Computed values

crystal; symmetry; functional; remark; result
In3CuPd6; P2_1/m, No. 11; r²SCAN; -; E_f -0.46 eV/atom
PdRb2F5; P4/mmm, No. 123; r²SCAN; -; bulk elastic modulus 24 GPa
SnPt6Ti; P4/mmm, No. 123; r²SCAN; metallic, and in good metals electrons carry most of the heat; "bulk-to-shear modulus ratio 2.96; longitudinal sound velocity 4.38 km s⁻¹; S-wave velocity VS 2.11 km s⁻¹; Debye velocity 2.38 km s⁻¹; θD 283 K; minimal lattice thermal conductivity (k_min) 0.76 W m⁻¹ K⁻¹"
Sc3CoAl3Sn2; P-62m; r²SCAN; -; "Sc 3d partial density of states at the Fermi level per eV per Sc atom 0.53; Co 3d partial density of states at the Fermi level per eV per Co atom 0.47; Al 3p partial density of states at the Fermi level per eV per Al atom 0.13; Sn 5s partial density of states at the Fermi level per eV per Sn atom 0.009; Sn 5p partial density of states at the Fermi level per eV per Sn atom 0.097"
Cr2CeTlO8; C2/m, No. 12; r2SCAN+U; -; "magnitude of ms(Ce) with SOC 0.94 Bohr magnetons; total spin mag. moment incl. SO coupling 0.99 μB per formula unit"
Al5PdNi4; P4/mmm, No. 123; r²SCAN; -; "average Bader volume per Ni atom 17.9 Å³; average Bader volume per Pd atom 20.7 Å³; average Bader volume per Al atom 6.0 Å³"
RaCl2·H2O; Pnma; r²SCAN; -; "nearest-neighbour O–H distance 0.97 Å; nearest-neighbour H–Cl distance 2.20 Å; nearest-neighbour Ra–O distance 2.93 Å"
Li4InRh3O8; R-3m; HSE06; -; calculated bandgap 3.28 eV
InRh2Ti2; P4/mbm, No. 127; r²SCAN; -; "plasma frequency 3.67 eV; r.m.s. Fermi speed 3.23 ×10⁵ m/s; electrical resistivity times electron MFP 13.4 ×10⁻¹⁶ Ω m²; lowest free-carrier plasma energy 3.47 eV; maximum Drude plasma frequency 4.02 eV; ρ × λ (best axis) 12.7 ×10⁻¹⁶ Ω m²"
WCa2N3; P-1, No. 2; r²SCAN; -; cohesive energy per atom with spin-orbit coupling (SOC) 5.46 eV/atom
PtTi3N; Cmcm, No. 63; r²SCAN; -; "real dielectric function ε1(633 nm) 0.18; ε″(633 nm) 22"
Ca6AgZn; I4/mmm; r²SCAN; -; "L* 88; CIELAB a* -2; yellowness (b*) 21; C* 21"